DFT-PBEsol gives the band of the antisymmetric N-H stretch of weakly hydrogen-bonded NH2 bonded to two Mo (one mode per cell) at the reacting site after the step NH3 → NH2* + H* (NH3 dissociates at a bond to H) on (2×1)-O on Mo(110), 0.5 ML, threefold hollow adsorption (1.1 nm² cell) (remark: such values missed their lab check in r2SCAN+rVV10; the product may have lower forms) a harmonic wavenumber of 3381 cm-1.
DFT-HSE06 gives the point defect Zn$_\text{Si}$ in zincblende Si$_{0.5}$Ge$_{0.5}$ (an ordered alloy, net spin 1 μB at charge -1 and 0 μB at charge -2) a transition level above valence band (-1/-2) of 0.39 eV and a transition level below conduction band (-1/-2) of 0.71 eV.
HSE06 on r2SCAN geometries gives an O atom (bonded to 1 In and 3 Zn; 3.38 Å from the defect) at an O vacancy (charge +2; the missing O was bonded to 1 In and 2 Zn; nearest metals Zn at 2.0 Å, In at 2.1 Å, Zn at 2.4 Å, Zn at 3.4 Å and Zn at 3.4 Å) in amorphous In-Zn oxide (In:Zn = 1:1) (remark: such values missed their lab check; a learned potential made the glass; includes a lasting rearrangement of the glass; the sign means little, as η is near 1) a quadrupole coupling C_Q of ¹⁷O of 1.75 MHz.
DFT-r2SCAN gives an O atom (bonded to 1 Ga and 2 Zn; 3.71 Å from the defect) at an O vacancy with one H 4.3 Å away (charge -1; as H on metal; the missing O was bonded to 2 In and 2 Zn; the metals nearest to the vacant site are In at 1.7 Å, Zn at 1.9 Å, Zn at 2.0 Å, Zn at 2.6 Å and Zn at 3.3 Å) in amorphous multicomponent oxide with In, Ga and Zn cations in a mole ratio of 1:1:2 (remark: not checked against measurements; a learned potential made the glass; it may ionize in a larger cell; metals trap two of the electrons, and in HSE06 such forms are almost never as stable as charge +1; includes a lasting rearrangement of the glass; without the cell's charged background, about 0.2 eV higher per unit of positive charge; with the core hole its sign may differ) an initial-state O 1s binding-energy shift (relative to its element's mean in the defect-free film) of -0.61 eV and an initial-state O 1s binding-energy shift (relative to the same atom without the defect) of 0.05 eV.
DFT-PBEsol predicts that Pt_n (n = 4) on O-precovered W(110) (½ ML O in threefold hollows, 2×1 periodicity) (unreacted with the surface) (remark: the same calculation in r2SCAN+rVV10 missed its lab check; a larger cell may hold a lower, longer shape; rests on an intact structure that is metastable against reacting with the surface) has an energy of the heaped or upright form less the flat-lying form of -0.42 eV.
r2SCAN+rVV10 predicts that the reaction ZrI* + F* + SiI4(g) → ZrI2* + SiFI3(g) at the added Zr atom (originally bonded to 6 F) on β-ZrF4(100) with one added ZrF4 unit (1.54 nm² cell) (remark: not checked against measurements) has a reaction energy of the ligand's uptake of -0.21 eV.
optB88-vdW//rev-vdW-DF2 predicts that SiH$_3$SiH$_2$SiH$_2$ on CO-precovered (5.7 nm⁻²) Ni-terminated δ-Ni$_2$Si(100), b<a<c (1.05 nm² cell) (remark: the same calculation in rev-vdW-DF2 missed its lab check on clean surfaces; the layer rearranges into a higher form than its reference, and a lower one may exist) has a formation energy (against SiH4(g) and H2(g)) of -1.45 eV.
DFT-HSE06 gives the (Al$_\text{Ti}$ + H$_\text{i}$) complex in rutile TiO$_2$ (charge -1, spin 1/2, about C1 symmetry, nucleus: Al with 6 O at 1.87 to 1.97 Å, part of the defect, 3.49 Å from the atom with the most spin) (remark: the sign means little, as η is near 1) a quadrupole coupling eQVzz/h of ²⁷Al of 3.40 MHz and a field-gradient asymmetry η of 0.94.
DFT-r2SCAN gives a knocked-on sulfur atom in S2 W1 (2H polytype, bonded to 3 W, 150-atom cell at 0 K, at r2SCAN+rVV10's lattice, kicked along [-1 0.24 0.76 0.03], 38° from pointing at a bonded neighbour, on a line that passes 0.9 Å from the S atom 3.0 Å ahead, one trajectory after a recoil of 20.6 eV) (remark: not checked against measurements) a potential energy over the perfect crystal's (at the trajectory's highest frame) of 16.34 eV.
G0W0@ωB97X-D3(BJ)//ωB97X-D3(BJ) gives gaseous NiF2 (name: nickel difluoride) (remark: not checked against measurements) a binding energy of occupied level 1 (counted from the highest, with levels of like energy grouped) of 12.5 eV, a binding energy of occupied level 2 (counted from the highest, with levels of like energy grouped) of 13.5 eV, a binding energy of occupied level 3 (counted from the highest, with levels of like energy grouped) of 13.7 eV, a binding energy of occupied level 4 (counted from the highest, with levels of like energy grouped) of 13.9 eV, a binding energy of occupied level 5 (counted from the highest, with levels of like energy grouped) of 14.4 eV and a binding energy of occupied level 6 (counted from the highest, with levels of like energy grouped) of 15.0 eV.
RPBE//rev-vdW-DF2 gives the decomposition of the HF adsorbate to F and H adatoms on aluminum-terminated Ni$_2$Al$_3$(10$\bar{1}$1) an activation barrier from the adsorbed reactant of 0.09 eV and an energy of the transition state relative to the gas-phase reactant of -0.05 eV.
r2SCAN ΔSCF on r2SCAN+rVV10 geometries gives an N atom (bonded to 2 C and Al, and to Ru of the surface; one of 2 alike) of intact adsorbed Al(NMe2)3 on Ru(0001), with a full layer of H in fcc hollows (coverage 0.99 per nm²) (remark: its lab check passed, but had no case like this; a bond of the surface opens) a core-level N 1s binding energy (from the Fermi level, calibrated to one measured line) of 397.71 eV.
r2SCAN+rVV10//rev-vdW-DF2 predicts that N loss from TaNI$_3$* to give TaI$_3$* and N* on N-terminated ε-TaN(10$\bar{1}$1) (remark: the same calculation in rev-vdW-DF2 missed its lab check) has an activation barrier from the adsorbed reactant of 2.73 eV.
transition-state theory with Eckart tunneling on PW6B95-D3(BJ)//ωB97X-D3(BJ) predicts that the bimolecular oxidative-addition reaction between Ru(CO)$_4$(g) and HF(g) producing RuHF(CO)$_4$(g) (remark: the same calculation in ωB97M-V missed its lab check on rates; may be far slower at low pressure) has a log10 of the rate constant in cm³ molecule⁻¹ s⁻¹ (100 °C, high-pressure limit) of -23.8, a log10 of the rate constant in cm³ molecule⁻¹ s⁻¹ (200 °C, high-pressure limit) of -21.6, a log10 of the rate constant in cm³ molecule⁻¹ s⁻¹ (300 °C, high-pressure limit) of -20.1 and a log10 of the rate constant in cm³ molecule⁻¹ s⁻¹ (400 °C, high-pressure limit) of -19.0.
optB88-vdW on rev-vdW-DF2 geometries gives an ordered monolayer of the amine C18H39N (R-NH2 → RNH2*, R = octadecyl) on bare tetragonal W2N(001), of the β-Mo2N type (5.46 molecules per nm², 1 per cell) (remark: not checked against measurements; noisy by about 0.05 eV) a work function of the uncoated surface of 4.23 eV.
PW6B95-D3(BJ)//ωB97X-D3(BJ) (ωB97X-V for some structures) predicts that the gas-phase protolysis Ni(dmap)2 + N2H4 → Ni(NH2NH)(dmap) + Hdmap (Hdmap: 1-dimethylamino-2-propanol, dmap: 1-dimethylamino-2-propoxide) (remark: the same calculation in ωB97M-V missed its lab check on transition metals' reaction enthalpies) has a reaction enthalpy at 298 K of 79.7 kJ/mol.
r2SCAN on r2SCAN+rVV10 geometries gives a surface Si atom (bonded to 4 Ni and Si, and to O of the adsorbate; 0.1 Å above the adsorbate-free surface's top heavy atom; one of 2 alike) beside intact adsorbed Ti(OiPr)4 on bare, unpassivated NiSi(010) (space group No. 62, Pnma setting, b shortest) (coverage 0.44 per nm²) (remark: the thin slab distorts; the surface is metastable, as it has a lower form; partly dissociated, with a bond stretched by over 18%) a Bader charge of Si (ground state) of 0.87 e, a Bader charge of Si (with the core hole, counting its charge) of 0.20 e and a range of the initial-state Si 2p3/2 shifts over the like atoms (highest less lowest) of 0.08 eV.
HSE06-D3(BJ)//r2SCAN+rVV10 gives the etch step (*Si)(*SiH)2Si• + HCl(g) → (*Si)(*SiH)2SiCl + H(g) (the dangling bond taking Cl from HCl) on Si(110), with one H on each top Si atom (1.25 nm² cell) (remark: its k-points omit Γ, so the gap may be too wide) a computed gap of the thin slab with its surface states (before the step) of 1.57 eV, a highest occupied level of the slab (before the step, relative to vacuum) of -5.28 eV, a lowest unoccupied level of the slab (before the step, relative to vacuum) of -3.71 eV, a computed gap of the thin slab with its surface states (after the step, with any gaseous product gone) of 2.51 eV, a highest occupied level of the slab (after the step, with any gaseous product gone, relative to vacuum) of -5.71 eV and a lowest unoccupied level of the slab (after the step, with any gaseous product gone, relative to vacuum) of -3.20 eV.
PBEsol on r2SCAN geometries predicts that the manganese–vacancy pair moving on the titanium sublattice in C1 N1 Ti2 in I4$_1$/amd, no. 141 (an ordered alloy) (remark: the same calculation in r2SCAN missed its lab check; diffusion in real samples may be far faster) has an activation energy of diffusion with equilibrium vacancies (against bulk Ti) of 9.79 eV.
DFT-r2SCAN gives an In atom (neighbours O at 2.10, 2.11, 2.12, 2.18 and 2.19 Å; nearest metal Zn at 3.03 Å; 5.19 Å from the defect) at an O vacancy with one H 2.5 Å away (charge 0; as H on metal; the missing O was bonded to 1 In, 1 Ga and 2 Zn; the metals nearest to the vacant site are Ga at 1.8 Å, Zn at 2.1 Å, In at 2.4 Å, Zn at 2.5 Å and Ga at 3.3 Å) in amorphous multicomponent oxide with In, Ga and Zn cations in a mole ratio of 1:1:4 (remark: not checked against measurements; a learned potential made the glass; this method's Ga and In couplings were 30 to 70% too small in two measured radicals; the isotropic part lacks core polarization; this form is never the stable one in HSE06) an isotropic ¹¹⁵In hyperfine coupling of 44.3 MHz, a principal ¹¹⁵In hyperfine value (smallest in size) of 43.0 MHz, a principal ¹¹⁵In hyperfine value (middle in size) of 43.2 MHz and a principal ¹¹⁵In hyperfine value (largest in size) of 46.7 MHz.
DD-r2SCAN gives the point defect Os$_\text{Ga}$ in Ga1 P1 (net spin 0 μB at charge +1 and 1 μB at charge 0) a mass-weighted displacement ΔQ between the charge states (+1/0) of 2.03 amu^½ Å and a largest displacement of an atom between the charge states (+1/0) of 0.12 Å.
HSE06 on r2SCAN geometries predicts that a Ga atom (neighbours O at 1.82, 1.83, 1.85 and 1.85 Å; nearest metal Ga at 2.96 Å; 2.15 Å from the defect) at an O vacancy with one H 3.4 Å away (charge 0; as H on metal; the missing O was bonded to 3 Ga; the metals nearest to the vacant site are Ga at 2.2 Å, Ga at 2.4 Å, Ga at 2.6 Å, Ga at 3.1 Å and Ga at 3.3 Å) in amorphous Ga$_2$O$_3$ (remark: a learned potential made the glass; this form is never the stable one in HSE06) has a net s spin on the atom (in its PAW sphere) of -0.001 electrons, a net p spin on the atom (in its PAW sphere) of -0.001 electrons and a net d spin on the atom (in its PAW sphere) of 0.000 electrons.
DD-PBE0 on HSE06 geometries gives the (N$_\text{O}$ + N$_\text{O}$) complex in m-ZrO$_2$ (charge -1, spin 1/2, on the O site with 4 Zr at a mean 2.21 Å and the O site with 4 Zr at a mean 2.21 Å, about Ci symmetry, nucleus: Zr with 6 O at 2.07 to 2.27 Å and 1 N at 2.27 Å, 2.27 Å from the atom with the most spin, mean of 2 alike) (remark: this charge is never the stable one) a quadrupole coupling eQVzz/h of ⁹¹Zr of -20.2 MHz and a net spin on the atom (in its Voronoi cell) of 0.009 electrons.
DFT-r2SCAN gives an In atom (bonded to 6 O; 3.63 Å from the defect) at an O vacancy (charge 0; the missing O was bonded to 2 In and 2 Ga; nearest metals Ga at 1.5 Å, Ga at 1.7 Å, In at 2.5 Å, In at 2.7 Å and In at 3.6 Å) in amorphous indium-gallium oxide (3:1 In:Ga) (remark: not checked against measurements; a learned potential made the glass; with the core hole its sign may differ) an initial-state In 1s binding-energy shift (relative to its element's mean in the defect-free film) of -0.63 eV and an initial-state In 1s binding-energy shift (relative to the same atom without the defect) of 0.07 eV.